First-principles data

- LuYMgSnO6 (Pc): DFT (r2SCAN) net magnetization 0.00 μB/atom
- hexagonal Fe2Ir3B (P6_3/mmc): DFT (r2SCAN) net magnetization 0.00 μB/atom
- tetragonal copper(I) orthovanadate (I-42m): DFT (r2SCAN) net magnetization 0.00 μB/atom
- orthorhombic SbC2N2F5 (Cmcm): r2SCAN+rVV10 net magnetization 0.00 μB/atom
- rhombohedral BaSn2As2 (R-3m): r2SCAN+rVV10 net magnetization 0.00 μB/atom
- V5Os3B12 (P-6m2): DFT (r2SCAN) net magnetization 0.00 μB/atom
- tetragonal ordered Cs2SbI0.5BrCl4.5 (I-4m2): DFT (r2SCAN) net magnetization 0.00 μB/atom
- Ba2HfIrO6 (Fm-3m): DFT (r2SCAN) net magnetization 0.10 μB/atom
- triclinic CaAs2P (P-1): DFT (r2SCAN) net magnetization 0.00 μB/atom
- LaYb2N3 (P-3m1): DFT (r2SCAN) net magnetization 0.00 μB/atom
- In33As28S7 (R3): r2SCAN+rVV10 net magnetization 0.00 μB/atom
- tetragonal Fe2Ga2Ge3 (P4/nmm): DFT (r2SCAN) net magnetization 0.00 μB/atom